Calculated properties

gamma-InSe (space group R3m), Lu substituting for In (site 1 of 2), 1 in 14; r2SCAN+D3(BJ); a-axis length: 4.039 Å; c-axis lattice parameter: 25.50 Å; avg. dopant–NN distance (4 neighbors): 2.751 Å; per-atom volume change ΔV/V$_0$: 1.229 %
wurtzite indium(III) antimonide, substitutional Te on the In site (Te$_{\mathrm{In}}$), 12.5% Te; DFT-r2SCAN; a-axis length: 4.589 Å; c-axis lattice parameter: 7.800 Å; avg. dopant–NN distance (4 neighbors): 3.076 Å; per-atom volume change ΔV/V$_0$: 0.769 %